Computed values

Calculations on a neutral vacant Al site (VAl) (next to 4 Sb) in monoclinic GaAl4PSb4 (space group Cm) (30 atoms/cell) with DFT-HSE06 yield a calculated widest DOS gap near the Fermi level E_F of 0.395 eV and a calculated electronic gap between occupied and empty levels of 0.000 eV.